Computed values

DFT-r2SCAN predicts that LiAg3HfS4 (P-43m) has an electron DOS effective mass of 0.35 m_e, a conduction-band effective DOS at room temperature of 5.1e+18 cm⁻³, an energy separation to the next conduction band of 1.01 eV, an effective hole mass of 0.87 m_e, a valence-band density-of-states effective mass of 2.0 m_e and an effective density of states for holes at room temperature of 7.3e+19 cm⁻³. DFT-r2SCAN gives YAu2Si2 (I4/mmm) a real part of the dielectric function at 633 nm of 5.1 and an imaginary relative permittivity (2nk) at 633 nm of 16. DFT-r2SCAN gives ScNiPdIn (F-43m) (remark: metallic, and in good metals electrons carry most of the heat) a κe (Wiedemann–Franz, 300 K) of 41 W m⁻¹ K⁻¹, a bulk-to-shear modulus ratio of 2.75, a vl of 4.87 km/s, a S-wave velocity VS of 2.41 km/s, a mean sound velocity vm of 2.71 km/s, a Debye temp. of 317 K and a κ_min of 0.84 W m⁻¹ K⁻¹. DFT-r2SCAN gives HfZr2N (Cmc21) a N_5d(EF) of Hf in states/(eV·Hf atom) of 0.59, a N_4d(EF) of Zr in states/(eV·Zr atom) of 0.72 and a N_2p(EF) of N in states/(eV·N atom) of 0.070.